DFT results

[HSE] Rh3Cu4 (I4/mmm): density of states within about 0.4 eV of the Fermi energy = 0.583 states/eV per atom
[EV93] UAsTe (P4/nmm): density of states within about 0.4 eV of the Fermi energy = 1.497 states/eV per atom, spin polarisation of the electronic states near the Fermi level = 83.42 %, largest local magnetic moment (spin contribution) = 2.306 μ_B; vs expt.: UAsTe (UGeTe type, I4/mmm): ordered moment = 1.6 μB (for U)
[LDA] Pt3ZrSe5Te3 (P3m1), Se-site S (SSe) (site 5 of 5), substitution level 1/15: density of states within about 0.4 eV of the Fermi energy = 0.350 states/eV per atom
[r²SCAN] intermetallic V2MoCo (Fm-3m), neutral Mo vacancy (Vac_Mo), 32-atom host supercell: density of states within about 0.4 eV of the Fermi energy = 0.818 states/eV per atom, spin polarisation of the electronic states near the Fermi level = 39.97 %, total magnetic moment per cell = 8.347 μ_B, largest local magnetic moment (spin contribution) = 1.515 μ_B
[HSE12s] A15 PtNb3 (Pm-3n), Pt-site Y (YPt), substitution level 1/8: density of states within about 0.4 eV of the Fermi energy = 0.804 states/eV per atom
[HSE] W2Mo (Cmmm), neutral Mo vacancy, 24-atom cell: density of states within about 0.4 eV of the Fermi energy = 0.397 states/eV per atom
[HSE] intermetallic MgZrAuAg (F-43m): density of states within about 0.4 eV of the Fermi energy = 0.394 states/eV per atom
[r2SCAN+D3(BJ)-ATM] titanium hafnium tantalum selenide (TiHfTaSe6) (P1), neutral Ta vacancy (VTa), 36-atom host supercell: density of states within about 0.4 eV of the Fermi energy = 0.242 states/eV per atom
[GGA-PBEsol] VRb2Cl5Br (I4mm), neutral vanadium interstitial, 36-atom host supercell: density of states within about 0.4 eV of the Fermi energy = 0.495 states/eV per atom, spin polarisation of the electronic states near the Fermi level = 99.98 %, total magnetic moment per cell = 9 μ_B, largest local magnetic moment (spin contribution) = 2.091 μ_B
[LDA] Cu2Au2Ni3CoN2 (Fmmm): density of states within about 0.4 eV of the Fermi energy = 0.739 states/eV per atom, spin polarisation of the electronic states near the Fermi level = -26.06 %, largest local magnetic moment (spin contribution) = 0.994 μ_B
[LDA] La8As3P3N (R-3m), P-site O (OP), substitution level 1/6: density of states within about 0.4 eV of the Fermi energy = 0.542 states/eV per atom
[MS-B86bl] magnesium nickel antimonide (MgNi4Sb) (F-43m), Mg-site In (InMg), substitution level 1/4: density of states within about 0.4 eV of the Fermi energy = 0.873 states/eV per atom